First-principles data

Calculations on the reaction Ru(dmbd)(CO)3 → Ru(dmbd)(CO)2* + CO* (Ru(dmbd)(CO)3 = tricarbonyl(2,3-dimethylbutadiene)ruthenium) at a full inhibitor layer of butanal (bound by butanal → C4H7O* + ½ H2; 3.8 per nm²), less one molecule per cell, on bare (0001) face of ruthenium (1.57 nm² periodic slab, gas held at 10 Pa) with transition-state theory on rev-vdW-DF2//r2SCAN+rVV10 (remark: not checked against measurements; a higher saddle may lie on the way; an unconfirmed saddle; the inhibitors move aside, over an unknown barrier; the rate leaves out the wait in a deeper state, so may be far too fast; with estimated vibrations) yield a log10 of the reverse rate constant in s⁻¹ (250 °C) of 11.4 and a log10 of the reaction probability per collision (250 °C) of 0.0.
With PBE0-D3(BJ)//ωB97X-D3(BJ), we obtain for the gas-phase dissociation CHCl=CHCl → CHClCH + Cl (parent molecule: (Z)-1,2-dichloroethylene) (remark: not checked against measurements) a bond dissociation energy at 0 K of 4.03 eV.
With RPBE ΔSCF on r2SCAN+rVV10 geometries, we obtain for a surface Mo atom (bonded to 10 Mo, and to In of the adsorbate; level with the adsorbate-free surface's top heavy atom; one of 3 alike) beside intact adsorbed InMe3 on adsorbate-free Mo (110) facet (at a coverage of 0.89/nm²) (remark: its lab check passed, but had no case like this; partly dissociated, with a bond stretched by over 18%; at best metastable, as a reacted form is lower) a core-level Mo 3d5/2 binding energy (from the Fermi level, calibrated to one measured line) of 227.65 eV and a core-level Mo 3d5/2 binding-energy shift (relative to the substrate's own line) of -0.25 eV.
With DD-r2SCAN, we obtain for Ca at the Al position in w-AlN (spin-polarized, total moment 2 μB at charge state +1 and 1 μB at charge state 0) a mass-weighted displacement ΔQ between the charge states (+1/0) of 1.46 amu^½ Å and a largest displacement of an atom between the charge states (+1/0) of 0.14 Å.
Calculations on the ligand transfer F* + SiCl4 → Cl* + SiFCl3, which hands Cl to a top Ga atom (originally bonded to 3 F and 2 O; already with 2 Cl in place of as many F) on fluorinated β-Ga2O3(010), with 11.6 F per nm² (1.37 nm² cell) with transition-state theory on r2SCAN+rVV10 (remark: this method missed its lab check on barriers; the surface is metastable, as it has a lower form) yield a log10 of the rate of crossing the barrier in s⁻¹ (from the gas at 1 Torr, per free site, 150 °C) of -18.1, a log10 of the rate of crossing the barrier in s⁻¹ (from the gas at 1 Torr, per free site, 250 °C) of -14.4, a log10 of the rate of crossing the barrier in s⁻¹ (from the gas at 1 Torr, per free site, 350 °C) of -11.9, a log10 of the rate constant of crossing the barrier in s⁻¹ (from the adsorbed state, 150 °C) of -14.1, a log10 of the rate constant of crossing the barrier in s⁻¹ (from the adsorbed state, 250 °C) of -9.0 and a log10 of the rate constant of crossing the barrier in s⁻¹ (from the adsorbed state, 350 °C) of -5.6.
Calculations on the reaction Y* + 3 F* + SiH4(g) → Y vacancy + YHF2(g) + SiH3F(g) at a top Y atom (originally bonded to 8 F) on YF3(010) (in-plane supercell area: 1.66 nm2) with ωB97M-V//r2SCAN+rVV10 (remark: r2SCAN+rVV10 missed its lab check on which materials etch) yield an overall reaction energy per atom removed of 7.84 eV.
Calculations on RP-structured Ca2SnO4 (stress-free, space group Pbca, the ideal Ruddlesden-Popper cell's axes a ≤ b) with DFT (LDA) (remark: this method missed its lab check) yield a lattice constant a of 3.973 Å, a lattice constant b of 3.973 Å, a lattice constant c of 11.544 Å and a volume per formula unit of 91.06 Å³.
With PBE0-D3(BJ) on r2SCAN+rVV10 geometries, we obtain for one CO molecule in amorphous Si28B24N54C8H10 cell representing SiBCN with 8 at.% H (one cell's bottleneck, 4 Si/4 B/2 C/6 N ring, center 1.84 Å from nearest pristine-glass atom, min. contact 1.88 Å (O–H)) (remark: not checked against measurements; the glass is a bond-switching model; for the intact gas, which may also react with the glass) a barrier to permeation (highest point of the easiest path through the glass, relative to the free gas) of 0.84 eV and a barrier to diffusion (highest point of the easiest path through the glass, relative to the lowest site) of 1.28 eV.
Calculations on the O–S pair (neutral atoms, isolated) (most stable electronic state found, plus sign indicates excess positive charge on the S side) with scalar-relativistic r2SCAN yield a dipole moment (0.35 Å apart) of -4.47 D, a dipole moment (0.4 Å apart) of -4.43 D, a dipole moment (0.45 Å apart) of -4.43 D, a dipole moment (0.5 Å apart) of -4.47 D, a dipole moment (0.6 Å apart) of -3.08 D and a dipole moment (0.7 Å apart) of -1.62 D.
Calculations on an In atom (bonded to 5 O and 1 H; to 5 O without the defect; 2.02 Å from the defect) at interstitial H (charge -1; as H on metal; nearest metals In at 1.9 Å, In at 2.0 Å, In at 2.8 Å, In at 2.8 Å and In at 3.1 Å) in In2O3 in the amorphous phase with DFT-r2SCAN (remark: such values missed their lab check, which had only other elements; a learned potential made the glass; usually not the lowest form at this charge; includes a lasting rearrangement of the glass) yield a quadrupole coupling C_Q of ¹¹⁵In of -111 MHz and a field-gradient asymmetry η of 0.48.
With rev-vdW-DF2, we obtain for Ni(CH3NC(CH3)NCH2)* on Ni(111) (remark: this method missed its lab check) a formation energy (against Ni(s), CH4(g), NH3(g) and H2(g)) of 4.53 eV.
Calculations on a freestanding (100) thin film (t = 1.24 nm) of CoSi2 (Fm-3m) (9 atomic layers, Si-terminated on both sides, T = 300 K, transport along [001]) with PBEsol on rescaled r2SCAN geometries (remark: not checked against measurements) yield a ballistic conductance per width (Fermi level shifted by -0.2 eV) of 15.2 G₀/nm, a ballistic conductance per width (Fermi level shifted by -0.1 eV) of 15.2 G₀/nm, a ballistic conductance per width (Fermi level shifted by +0.1 eV) of 13.8 G₀/nm and a ballistic conductance per width (Fermi level shifted by +0.2 eV) of 12.9 G₀/nm.
With HSEsol, we obtain for Al at the Si position in Si2N2O (Cmc21) (ground-state configuration in each charge state) (remark: the supercell may bias an open shell's anisotropy; not checked against measurements) a lowest principal value of the elastic dipole (positive if it expands the crystal) (charge 0) of 2.7 eV, a middle principal value of the elastic dipole (positive if it expands the crystal) (charge 0) of 6.2 eV and a highest principal value of the elastic dipole (positive if it expands the crystal) (charge 0) of 8.3 eV.
Calculations on the K–Cd pair (neutral atoms, isolated) (lowest unrestricted SCF solution located) with scalar-relativistic r2SCAN yield an expectation value of S² (0.25 Å apart) of 0.76, an expectation value of S² (0.3 Å apart) of 0.76, an expectation value of S² (0.35 Å apart) of 0.75, an expectation value of S² (0.4 Å apart) of 0.75, an expectation value of S² (0.45 Å apart) of 0.75 and an expectation value of S² (0.5 Å apart) of 3.76.
Calculations on the elementary step NH3* + O* → NH2* + OH* on β-Mo2N(001) with mixed Mo/N termination with RPBE//rev-vdW-DF2 (remark: not checked against measurements; the program warned about an electronic state) yield a reaction energy (each species adsorbed separately) of 0.17 eV.
Calculations on the etch step (*O)SiF3 + PF3(g) → *OPF2 + SiF4(g) (PF3 breaking the last Si-O back bond; once the site has reacted with 2 HF) on amorphous SiO2 with 4.1 OH per nm² (at the Si that starts bonded to F at 1.56, F at 1.57, F at 1.57 and O at 1.60 Å, whose 1.60 Å bond breaks, 1.45 nm² cell) with rev-vdW-DF2//r2SCAN+rVV10 (remark: not checked against measurements; one patch of a glass that a learned potential made; one site of one small amorphous model; the surface is metastable, as it has a lower form) yield an adsorption energy before reaction (negative if bound) of -0.29 eV, a reaction energy (from the separated reactants to the separated products) of 0.36 eV, a reaction energy (from the separated reactants to the separated products, at the best site found) of 0.03 eV and a reaction energy (from the separated reactants to the adsorbed products, before desorption) of 0.16 eV.
Calculations on CH2CHCHCHO adsorbed on Rh(111) with r2SCAN+rVV10//rev-vdW-DF2 (remark: the same calculation in rev-vdW-DF2 missed its lab check; the slab's lower magnetic state isn't used) yield a formation energy (against CH4(g), H2O(g) and H2(g)) of 3.43 eV.
Calculations on Ni5Ga3Sn2 (Cmcm) (r²SCAN geometry, a < c < b setting) with LAK + Boltzmann transport with a constant mean free path (remark: the same calculation in r2SCAN missed its lab check; so anisotropic that a polycrystal's value can lie far from the mean) yield an apparent carrier density from the size of the mean Hall coefficient at 295 K of 4.26 ×10²² cm⁻³ and a Hall mobility at 295 K per nm of mean free path of 1.10 cm²/(V s).
Calculations on polar orthorhombic (Pca21) HfO2 with Ce on 9.38% of the cation sites (stress-free, one quasi-random Hf29Ce3O64 cell) with r2SCAN+rVV10 yield a lattice constant a of 5.261 Å, a lattice constant b of 5.060 Å and a lattice constant c of 5.090 Å.
Calculations on a parallel bilayer of MoSe2 on WSe2 midway between AbA BcB and AbA CaC stacking (stacking read from the bottom up, capitals denote anions, lattice-matched by strain, electrostatically doped in a symmetric double-gate geometry, carrier temperature 300 K, ions clamped) with rev-vdW-DF2 (remark: not checked against measurements) yield an electronic free energy relative to AbA BcB stacking with 3×10¹³ holes per cm² of 18.27 meV per unit cell, an electronic free energy relative to AbA BcB stacking with 1×10¹³ holes per cm² of 17.79 meV per unit cell, an electronic free energy relative to AbA BcB stacking with 0.3×10¹³ holes per cm² of 17.56 meV per unit cell, an electronic free energy relative to AbA BcB stacking with no carriers of 17.46 meV per unit cell, an electronic free energy relative to AbA BcB stacking with 0.3×10¹³ electrons per cm² of 17.41 meV per unit cell and an electronic free energy relative to AbA BcB stacking with 1×10¹³ electrons per cm² of 17.29 meV per unit cell.
With r2SCAN-D4//ωB97X-D3(BJ), we obtain for the gas-phase dissociative ionization e⁻ + Ti(SMe)4 → Ti(SMe)3 + SMe⁺ + 2 e⁻ (remark: not checked against measurements) a thermochemical threshold energy at 0 K of 12.22 eV.
Calculations on the reaction Si-H + H2O → Si-OH + H2 of one molecule with one Si-H bond in H12Si108 model of a-Si:H with 10% H (at one 1.5 Å bond picked for a low transition state, with the attacked Si bonded to H at 1.50, Si at 2.32, Si at 2.37 and Si at 2.38 Å, and the leaving H to 1 Si) with r2SCAN+rVV10 (remark: this method missed its lab check on reaction energies; a learned potential made the glass; some cells of the glass have a lower form) yield a free energy of reaction (each gas at 1 bar, with the by-product removed to the gas, 25 °C) of -0.69 eV, a free energy of reaction (each gas at 1 bar, with the by-product removed to the gas, 400 °C) of -0.61 eV and a free energy of reaction (each gas at 1 bar, with the by-product removed to the gas, 900 °C) of -0.54 eV.
Calculations on acetic acid adsorbed on bare rutile SnO2(110) (coverage 0.78 per nm², intact) with RPBE-D3//r2SCAN+rVV10 (remark: depends on the slab's thickness; at best metastable, as a reacted form is lower in r2SCAN+rVV10) yield an adsorption energy (negative if bound) of -1.04 eV.
With rev-vdW-DF2, we obtain for the band of the C-H stretch of CH3 bonded to N (the 2nd highest in wavenumber of 4 such; one mode per cell) at the reacting site after the step N-H* + Hf(NEtMe)4 → N-Hf(NEtMe)3* + HNEtMe on β-Si3N4(0001) with surface densities of 6.0 nm⁻² for NH2 and 6.0 nm⁻² for NH (slab model with a cell area of 1.5 nm²) (remark: not checked against measurements; the product may have lower forms) an infrared intensity (per cell, field normal to the surface) of 1.9 km/mol.